Calculated properties

We ran r2SCAN+rVV10 on the reaction La-O + H2 → La-H + H-O of one molecule with one La-O bond in a-LaAlO₃ (one representative bond (d = 2.5 Å), attacked La with 8 O neighbours, leaving O with 1 Al and 3 La neighbours at 92°, 98°, 104° to the bond, no molecule present) (remark: a learned potential made the glass) and found that its net Bader charge of the lanthanum atom under attack is 2.16 e and its Bader charge of the leaving oxygen is -1.51 e.
We ran r2SCAN on monolayer NbOCl₂ in the NbOI₂ structure (+4% strain on the halogen-bridged axis, other lattice vector held, relaxed from a polar initial guess) (remark: not checked against measurements) and found that its 2D stress along the metal–oxygen chain axis (tensile positive) is 0.26 N/m and its in-plane 2D stress along the halogen-bridged direction (positive = tensile) is 2.73 N/m.
When O on As's site at the B core of the 30° Shockley partial in BAs in F4̄3m, No. 216 (Burgers vector 1/6⟨112⟩, line along ⟨110⟩, glide plane (111), core structure: glide set, with its core atoms paired along the line, one defect per 13.5 Å of line) is calculated with dielectric-dependent r2SCAN hybrid on r2SCAN geometries (remark: the same calculation in r2SCAN missed its lab check in Si; an electronic state is unsure), the defect–dislocation interaction energy at defect charge q = 0, with attraction counted as positive is 1.62 eV.
We ran r2SCAN on F segregant at the Ti-terminated Al(111)/TiN(111) coincidence interface (solute coverage 1 atom per 0.90 nm², 13:12 coincidence cell, 16.1° rotation, TiN strained -1.7% and -1.7%) (remark: not checked against measurements; an idealized interface, with no sites tried inside the TiN; the conductor would break within itself first; the fracture surfaces are metastable) and found that its free-surface segregation energy from its most stable form, off the lattice sites beside an empty Al site, in bulk Al (negative if bound) (solute on the Al fracture surface) is -1.97 eV.
We ran PBEsol on HSE06 geometries on the model's 8 O atoms bonded to two Hf and one Zn in the amorphous HfO2 in a stack of a-HfO₂/a-In₃GaZn₂O₈ stack (remark: atoms' shifts narrowly missed their lab check; one small model of the interface) and found that its mean initial-state O 1s core-level shift (CLS), referenced to the average BE inside the a-HfO₂ is -0.08 eV, its minimum initial-state ΔBE(O 1s) vs. mean line in the a-HfO₂ interior is -0.61 eV and its max initial-state ΔE_B(O 1s) relative to the average E_B inside the amorphous HfO₂ is 0.14 eV.
When a Zn atom (bonded to 4 O; 3.24 Å from the defect) at an O vacancy with one H 3.4 Å away (charge -1; as H on metal; the missing O was bonded to 3 In and 1 Ga; the metals nearest to the vacant site are Ga at 1.5 Å, Zn at 1.9 Å, Ga at 2.2 Å, Zn at 3.2 Å and Ga at 3.3 Å) in amorphous InGaZnO₄ is calculated with r2SCAN (remark: not checked against measurements; a learned potential made the glass; metals trap two of the electrons, and in HSE06 such forms are almost never as stable as charge +1; without the cell's charged background, about 0.2 eV higher per unit of positive charge; with the core hole its sign may differ), the Zn 1s binding energy shift without final-state effects, relative to the Zn average in the defect-free film is 0.59 eV and the ΔE_B(Zn 1s, initial state) with respect to the same site in the defect-free cell is -0.15 eV.
We ran BEEF-vdW + harmonic transition-state theory on rescaled rev-vdW-DF2 geometries and vibrations on S in-diffusion at the ferromagnetic Co(0001) surface (θ = 2.1 S atoms nm⁻², penetration from the preferred surface site to the preferred site 2.15–4.3 Å deep) (remark: not checked against measurements; the saddle leads to a state with a displaced host atom) and found that its base-10 logarithm of the rate constant in s⁻¹ at 200 °C is -35.7, its base-10 logarithm of the rate constant in s⁻¹ at 300 °C is -27.2 and its base-10 logarithm of the rate constant in s⁻¹ at 400 °C is -21.3.
When an O atom (of a hydroxyl; neighbours Ga at 1.98 Å (which has 5 O), In at 2.11 Å (6 O), In at 2.22 Å (6 O); H at 1.004 and 2.26 Å; 1.0 Å from the defect) at two interstitial H from a split H2 (charge 0; as one H on metal and a hydroxyl; the metals nearest to either H are In at 1.7 Å, Ga at 2.5 Å, In at 2.7 Å, In at 2.8 Å and In at 3.0 Å) in amorphous indium gallium oxide with an atomic In:Ga ratio of 2:1 is calculated with LAK ΔSCF on r2SCAN geometries (remark: a learned potential made the glass), the O 1s core-level shift (CLS) from the mean O binding energy in the pristine film is 1.92 eV.
When the surface reaction Al(CH₃)₂Cl(a) → Al(CH₃)Cl(a) + CH₃(a) on Al-terminated Al₃Ta(110) with Br preadsorbed at 7.2 atoms nm⁻² (surface cell area 1.4 nm²) is calculated with RPBE//rev-vdW-DF2 (remark: the barrier may be far too high, as the path may not begin at the reactant's lowest pose; the surface itself rearranges; counts from the reactant's rearranged layer; the top may be too high, as its layer is in a higher form than the reactant's; may include a further rebuilding of the surface), the transition-state energy relative to the gas-phase reactant is 1.74 eV.
When the gas-phase reaction Cu(Me-amd) + NH₂ → Cu(CH₃NC(CH₃)NCH₂) + NH₃ (Me-amd: N,N'-dimethylacetamidinate) is calculated with PBE0-D3(BJ)//ωB97X-D3(BJ) (remark: the same calculation in ωB97M-V missed its lab check on transition metals' reaction enthalpies), the enthalpy change of the reaction at 298 K is -123.3 kJ/mol.
We ran rev-vdW-DF2 on SiF3I adsorbed on Si-terminated Mo5Si3(110) (remark: this method missed its lab check) and found that its adsorbate binding energy (negative = attractive) is -0.38 eV and its energy of formation from HF(g), SiH₄(g), HI(g) and H₂(g) is -4.80 eV.
When Pca2₁ Hf₀.₅Zr₀.₅O₂ with 6.25% Mg on cation sites, compensated by vacancies on 3.12% of O sites ((111)-oriented film at -2% biaxial strain, single Hf₁₅Zr₁₅Mg₂O₆₂ special quasirandom structure) is calculated with r2SCAN (remark: not checked against measurements), the lattice parameter a is 5.204 angstrom, the b lattice parameter is 5.032 angstrom and the c-axis length is 5.052 angstrom.
When Cl-for-Cu substitution at the (112)[11̄0] symmetric tilt grain boundary in the θ phase CuAl₂ (solute concentration at the boundary of 1 atom/0.83 nm²) is calculated with r2SCAN (remark: not checked against measurements; the fracture surfaces are metastable), the free-surface segregation energy from its most stable form, off the lattice sites beside an empty Cu site, in bulk CuAl2 (negative if bound) (solute at its most stable site on either fracture surface) is -4.65 eV.
When a freestanding 2H-phase MoS₂ monolayer with one S atom replaced by F under 2% in-plane biaxial compression is calculated with HSE06 (remark: not checked against measurements), the charge-neutral formation energy with respect to F₂ gas and α-sulfur is -0.42 eV.
When an O atom (of a hydroxyl; neighbours Ga at 1.88 Å (which has 5 O), Zn at 2.12 Å (4 O); H at 0.970 Å; 0.97 Å from the defect) at interstitial H (charge +1; as a hydroxyl; nearest metals Ga at 2.4 Å, Zn at 2.7 Å, Ga at 2.8 Å, Zn at 2.8 Å and Ga at 3.4 Å) in amorphous Ga-Zn oxide (Ga:Zn = 1:1) (1 eV broadening, energy scale calibrated to ZnO's measured peak) is calculated with r2SCAN with a full core hole (remark: such values missed their lab check; a learned potential made the glass), the O K-edge absorption onset at a cross section of 0.25 Mb is 533.84 eV, the centroid energy of the O K-edge absorption spectrum between 528 and 548 eV is 539.20 eV, the E_peak (O K-edge XAS, peak 1 of 2) is 536.3 eV and the O K-edge absorption peak energy (2nd of 2 peaks) is 540.4 eV.
We ran CCSD(T)//PBE0-D3(BJ) on the gas-phase reaction Sn(OAc)2 → Sn(OAc) + OAc (remark: not checked against measurements; the program warned about an electronic state) and found that its bond dissociation enthalpy at 298 K is 411.3 kJ/mol.
We ran RPBE//rev-vdW-DF2 on the reaction CH2C(CH)CH2* → CH2CCH* + CH2* on Al-terminated Ni2Al3(10-11) (remark: not checked against measurements) and found that its reaction energy E_rxn, non-interacting separate adsorbates is -0.10 eV.
We ran r2SCAN on the Mn-Ca pair (Mn_{Ga}–Ca_{Ga}) in GaN (most stable geometry for each charge state) (remark: not checked against measurements) and found that its charge-state +1 relaxation volume, Fermi level pinned to the valence band edge is 9.5 Å^3, its relaxation volume in charge state +1 with the Fermi level at the conduction band minimum is 15.2 Å^3, its linear strain dependence of the formation energy under in-plane biaxial tension on (001), defect charge +1, Fermi level pinned at the valence band edge is -237 meV/%, its strain derivative of the defect formation energy for uniaxial stress along [100] (tensile strain positive), charge state +1, E_F at the VBM, minimum over defect orientations is -86 meV/% and its formation energy change per unit tensile strain under [100] uniaxial stress, highest value over orientations, q = +1, E_F at the valence band maximum is -68 meV/%.
When the reaction W(C2H4)Br* → WBr* + C2H4* on W(110) is calculated with optB88-vdW//rev-vdW-DF2 (remark: the same calculation in rev-vdW-DF2 missed its lab check), the activation energy (E_a) relative to the adsorbed reactant state is 1.49 eV.
When a surface Si atom (bonded to 3 N and H; 0.4 Å below the adsorbate-free surface's top heavy atom) beside reacted SiHMe3 (split into C2H7Si (on N and Si) and CH3 (on Si)) on bare β-Si3N4(0001) (coverage 0.67 per nm²) is calculated with r2SCAN+rVV10 (remark: the surface is metastable, as it has a lower form; other products may be lower), the smallest bonded Si–N distance is 1.61 angstrom, the longest Si–N bond is 1.78 angstrom and the Si–H bond length is 1.62 angstrom.
When the gas-phase reaction Ru(C2H5)Cp(CO)2 + Si(O)(OSiH3)2 → Ru(OSi(OSiH3)2(CH2CH3))Cp(CO)2 (second reactant: a molecular model of a silanone, which is an Si=O; surface modeled: silica) is calculated with transition-state theory with Eckart tunneling on PW6B95-D3(BJ)//ωB97X-D3(BJ) (remark: not checked against measurements; overstated, as the saddle lies below the reactants), the log10 k_HPL at 100 °C (k in cm³/molecule/s) is -16.5, the log10 k_HPL at 200 °C (k in cm³/molecule/s) is -16.5, the log10 k_HPL at 300 °C (k in cm³/molecule/s) is -16.5 and the log10 k_HPL at 400 °C (k in cm³/molecule/s) is -16.4.
When the surface reaction CH₃OH_ads → CH₃O_ads + H_ads on Mo(110) with 4.5 × 10¹⁴ cm⁻² of preadsorbed N(CH₃)₂ (surface cell area 1.12 nm²) is calculated with harmonic transition-state theory on RPBE//rev-vdW-DF2 (remark: the layer rearranges into a higher form than its reference, and a lower one may exist; any barrier to entering the layer is left out), the base-10 logarithm of the reaction probability per incident gas molecule at 300 °C, if not blocked by the layer is -12.1.
When the reaction cyclo[C(CHCH2)CHCHCHCH]* → cyclo[C(CCH2)CHCHCHCH]* + H* on Ni-terminated δ-Ni2Si(100) (axes b < a < c) precovered with 15.3 Si per nm² (1.05 nm² cell) is calculated with rev-vdW-DF2 (remark: not checked against measurements; the surface itself rearranges), the reaction energy E_rxn, non-interacting separate adsorbates is 0.32 eV.
We ran rev-vdW-DF2//r2SCAN+rVV10 on the etch step (*Ge)2Ge(OH)2 + H2O(g) + NH3(g) → (*Ge)Ge(OH)3 + *GeH + NH3(g) (H2O breaking the Ge-Ge back bond, with NH3 as the proton's relay; once the site has reacted with 1 H2O) on Ge(111), with one H on each top Ge atom (1.25 nm² cell) (remark: r2SCAN+rVV10 missed its lab check on barriers; a higher saddle may lie on the way; the saddle covers only a later part of the step) and found that its ΔE‡ relative to the adsorbed reactants is 1.84 eV and its transition-state energy relative to the separated reactants is 0.90 eV.